Simulation summary

Calculations on La₇Br₁₂Cl (space group R-3) with r²SCAN+rVV10 yield a G of 14.6 GPa, a Young's modulus E of 37.4 GPa, a Poisson ratio (ν) of 0.28, a calculated density of 4.98 g cm⁻³, a bulk modulus under hydrostatic loading of 28.1 GPa and a universal elastic anisotropy (AU) of 1.6.
With r²SCAN, we obtain for the V-Ga-Sn compound V₂GaSn₂ (space group Cmce) a G of 69.1 GPa, a Young's modulus E of 169 GPa, a Poisson ratio (ν) of 0.22, a calculated density of 7.62 g cm⁻³, a bulk modulus under hydrostatic loading of 100 GPa and a universal elastic anisotropy (AU) of 0.07.